First-principles data

O vacancy near the interface of SiO2 on Si0.5Ge0.5(001) strained to Si, a-SiO2 side, 0.7 Å from interface 2, site with 2 Si nearest neighbors | hybrid DFT (HSE06) (remark: one site in one model; one charge is only metastable; this method missed its lab check) | vertical transition level relative to the valence band maximum of Si0.5Ge0.5, q = +2 → +1 0.06 eV | ionic relaxation energy in charge state +1 after a vertical transition from charge state +2 0.50 eV | mass-weighted distortion ΔQ (+2/+1) 3.2 amu^½ Å